Calculated properties

- M-LiTa3O8, O_i: HSE06 transition level above valence band (+4/+3) 0.14 eV, transition level below conduction band (+4/+3) 4.84 eV, transition level above valence band (+3/+2) 0.66 eV, transition level below conduction band (+3/+2) 4.32 eV, transition level above valence band (+2/+1) 1.42 eV, transition level below conduction band (+2/+1) 3.56 eV
- MgZnTe2 (I-42d), Te_i: r2SCAN+rVV10 with HSE06 band edges (remark: further charges may be stable) transition level above valence band (+2/0) 0.29 eV, transition level below conduction band (+2/0) 2.50 eV, transition level above valence band (0/-1) 2.47 eV, transition level below conduction band (0/-1) 0.32 eV, transition level above valence band (-1/-2) 2.63 eV, transition level below conduction band (-1/-2) 0.16 eV
- GaAl7O12 (R-3), Mn_Ga: HSE06 transition level above valence band (+1/0) 2.56 eV, transition level below conduction band (+1/0) 4.90 eV, transition level above valence band (0/-1) 3.73 eV, transition level below conduction band (0/-1) 3.72 eV, transition level above valence band (-1/-3) 7.38 eV, transition level below conduction band (-1/-3) 0.07 eV
- ottemannite Sn2S3, H_i: HSE06 transition level above valence band (+1/-1) 1.03 eV, transition level below conduction band (+1/-1) 0.31 eV